Sn<sub>2</sub>GeSi [P3m1, trigonal], [0001] axis strained uniaxially by +2% by GFN1-xTB (tight binding) → E<sub>strain</sub> 2.846 meV atom⁻¹, uniaxial stress (tension positive) 1.512 GPa
ZrTi2MoSi8 [C222], -3.6% uniaxial strain along [001], other dimensions held by SevenNet-0 (machine-learned potential) → E<sub>strain</sub> 15.00 meV atom⁻¹, uniaxial stress (tension positive) -9.764 GPa
Sc2In2AlN5 [R3m], -0.8% biaxial strain in the (0001) plane by PET-OMat-S+D3(BJ) (machine-learned potential) → E<sub>strain</sub> 1.986 meV atom⁻¹, mean in-plane normal stress in the tension-positive convention -3.681 GPa
scheelite-type CaMoO<sub>4</sub>, -0.5% biaxial strain parallel to (001) by DFT (PBEsol) → E<sub>strain</sub> 0.342 meV atom⁻¹, mean in-plane normal stress in the tension-positive convention -0.879 GPa
Cs<sub>2</sub>Sn<sub>2</sub>Cl<sub>3</sub>Br<sub>3</sub> [P-4m2, tetragonal], [100] axis strained uniaxially by +3.6% by PBE+D3 → E<sub>strain</sub> 6.671 meV atom⁻¹, uniaxial stress (tension positive) 1.525 GPa
orthorhombic KNbO<sub>3</sub>, -2.25% biaxial strain parallel to (100), zero out-of-plane strain by r2SCAN meta-GGA (remark: doubtful: it includes the strain energy of another functional's geometry) → E<sub>strain</sub> 22.58 meV atom⁻¹
CsGa<sub>7</sub> [R-3m, rhombohedral], -4.5% strain along [1-100], no Poisson relaxation by PET-OMAD-S (machine-learned potential) → E<sub>strain</sub> 11.79 meV atom⁻¹, uniaxial stress (tension positive) -3.947 GPa
B2 ZrCu, +0.75% biaxial strain parallel to (001) by EAM (force field) → E<sub>strain</sub> 0.635 meV atom⁻¹, mean in-plane normal stress in the tension-positive convention 0.664 GPa
WNbCo6 [P4/mmm], +1.2% biaxial strain in the (001) plane by PET-MAD-S 1.6 (machine-learned potential) → E<sub>strain</sub> 4.179 meV atom⁻¹, mean in-plane normal stress in the tension-positive convention 4.780 GPa
HgCd<sub>7</sub>S<sub>6</sub>Te<sub>2</sub> [P3m1, trigonal], -1% biaxial strain parallel to (0001) by Stillinger-Weber (force field) → E<sub>strain</sub> 1.986 meV atom⁻¹, mean in-plane normal stress in the tension-positive convention -1.209 GPa
AgAl [Pmmn], +2.4% biaxial strain in the (010) plane by r2SCAN meta-GGA (remark: doubtful: it includes the strain energy of another functional's geometry) → E<sub>strain</sub> 9.766 meV atom⁻¹
ScZnAlO<sub>4</sub> [R3m, rhombohedral], -2% biaxial strain parallel to (0001) by rigid-ion Morse (force field) → E<sub>strain</sub> 8.492 meV atom⁻¹, mean in-plane normal stress in the tension-positive convention -6.629 GPa
ZrTiO<sub>4</sub> [Cmmm, orthorhombic], -0.8% biaxial strain parallel to (100) by SevenNet-0+D3(BJ) (machine-learned potential) → E<sub>strain</sub> 2.222 meV atom⁻¹, mean in-plane normal stress in the tension-positive convention -3.826 GPa
SnGeSi [Cm, monoclinic], +1.6% biaxial strain parallel to (001), zero out-of-plane strain by GFN1-xTB (tight binding) → E<sub>strain</sub> 6.441 meV atom⁻¹, mean in-plane normal stress in the tension-positive convention 2.393 GPa
InSbSeTe<sub>2</sub> [R3m, rhombohedral], +1.5% strain along [1-100], no Poisson relaxation by DFT-LDA → E<sub>strain</sub> 1.656 meV atom⁻¹, uniaxial stress (tension positive) 1.216 GPa
TaMoTe<sub>4</sub>, sheet, both in-plane lattice constants changed by +3% by PET-MAD-S 1.6 (machine-learned potential) → E<sub>strain</sub> 18.44 meV atom⁻¹, average in-plane stress (tensile positive) 2.528 N/m
LaYTe6 [Amm2], +1.6% biaxial strain in the (001) plane by PBE+D3(BJ) → E<sub>strain</sub> 6.549 meV atom⁻¹, mean in-plane normal stress in the tension-positive convention 2.142 GPa
Cd<sub>3</sub>Hg<sub>2</sub>S<sub>2</sub>Te<sub>3</sub> [Cm, monoclinic], -3% biaxial strain parallel to (001) by Stillinger-Weber (force field) → E<sub>strain</sub> 12.11 meV atom⁻¹, mean in-plane normal stress in the tension-positive convention -2.170 GPa
Pb<sub>8</sub>S<sub>2</sub>Se<sub>3</sub>Te<sub>3</sub> [Pmm2, orthorhombic], [001] axis strained uniaxially by +2% by DFT-LDA → E<sub>strain</sub> 2.565 meV atom⁻¹, uniaxial stress (tension positive) 1.335 GPa
ZrTiS<sub>4</sub> [P-3m1, trigonal], -1.2% biaxial strain parallel to (0001) by MACE-MPA-0+D3(BJ) (machine-learned potential) → E<sub>strain</sub> 3.302 meV atom⁻¹, mean in-plane normal stress in the tension-positive convention -2.187 GPa
SiGe [Pmna, orthorhombic], -2% biaxial strain parallel to (001) by GFN1-xTB (tight binding) → E<sub>strain</sub> 7.371 meV atom⁻¹, mean in-plane normal stress in the tension-positive convention -2.619 GPa
CuCoPtNi [Pmmm, orthorhombic], -0.75% biaxial strain parallel to (100) by DFT (PBEsol) (remark: doubtful: it includes the strain energy of another functional's geometry) → E<sub>strain</sub> 4.788 meV atom⁻¹
Cs2Na2Sb2O5 [Cm], +2% biaxial strain in the (010) plane by MACE-MPA-0 (machine-learned potential) → E<sub>strain</sub> 2.036 meV atom⁻¹, mean in-plane normal stress in the tension-positive convention 0.617 GPa
Ge3SiO8 [C2/m], +0.75% uniaxial strain along [100] by PET-OMat-S+D3(BJ) (machine-learned potential) → E<sub>strain</sub> 0.293 meV atom⁻¹, uniaxial stress (tension positive) 1.370 GPa